Formula; Symmetry; Theory; Computed smallest direct band-gap energy Eg,dir [eV]
Cs2PbCrCl6; I4/mmm; r2SCAN+U+rVV10; 0.81